Computed values

MgLa3Al, (001)-oriented slab, about 11 Å thick ({110} on the underlying tetragonal axes), with Sm for the outermost La by DFT (PBEsol) -> calculated band gap 0.00 eV
RbK3Na2As2 (11-20) in P3m1, no. 156, 8.0 Å film by HSE06 hybrid DFT -> calculated band gap 0.32 eV
FePt3Cu2 in Cmmm by HSE06 hybrid DFT -> calculated band gap 0.00 eV
PdAu2Sn2 (001) in C2/c, no. 15, 6.6 Å film by DFT (PBEsol) -> calculated band gap 0.00 eV
Bi2InS4I (010) in C2/m, no. 12, 5.9 Å film by DFT-LDA -> calculated band gap 1.09 eV
InBiTe2 in R-3m, (11-20) surface, 9.0 Å film by v2-sregTM -> calculated band gap 0.29 eV
IrPt2AgO6 in R3 by HSE06 hybrid DFT -> calculated band gap 0.87 eV
Ti3ZnAl (010) in Cmcm, no. 63, 10.3 Å film by r2SCAN meta-GGA -> calculated band gap 0.00 eV
NiAgAl2 in P4/mmm, (110) surface, 6.1 Å film by HSE06 hybrid DFT -> calculated band gap 0.00 eV
Zr2Al3, (110) film, about 9 Å thick ({210} on the underlying cubic axes), with Sn for the outermost Al by r2SCAN meta-GGA -> calculated band gap 0.00 eV
SrNiIn4 in Cmcm by HSE06 hybrid DFT -> calculated band gap 0.00 eV
Au2GeSb (11-20) in R-3m, no. 166, 4.0 Å film by r2SCAN+SOC -> calculated band gap 0.00 eV
Y2ScInN in P4/mmm by r2SCAN+rVV10 -> calculated band gap 0.00 eV
Y3Ni2CuAl3 (10-10) in P-62m, no. 189, 12.1 Å film by HSE06 hybrid DFT -> calculated band gap 0.00 eV
CoPd2Sb8 in P-1, no. 2 by HSE06 hybrid DFT -> calculated band gap 0.00 eV
KRhSe2 (11-20) in R3m, no. 160, 7.7 Å film by HSE06 hybrid DFT -> calculated band gap 1.16 eV
Ca5Pd4Ag (101) in P4/mmm, no. 123, 13.7 Å film by HISS -> calculated band gap 0.00 eV
Nb3TiC2Ge2 in P3m1, no. 156 by HSE12s -> calculated band gap 0.00 eV
AgCuIn2S4 in I-42m by HSE06 hybrid DFT -> calculated band gap 1.14 eV
rock-salt indium phosphide by BEEF-vdW -> calculated band gap 0.00 eV [measured: InP (sphalerite, F-43m): band gap 1.35 eV (at Γ)]
Sn5SiN8 in R-3m, no. 166 by DFT (PBEsol) -> calculated band gap 0.43 eV
MoPd2 (100) in Cmcm, no. 63, 4.1 Å film by HSE06 hybrid DFT -> calculated band gap 0.00 eV
HgCoS2 in R-3m by HSE06 hybrid DFT -> calculated band gap 0.00 eV
TiRhP (10-10) in P-62m, no. 189, 10.8 Å film by r2SCAN meta-GGA -> calculated band gap 0.00 eV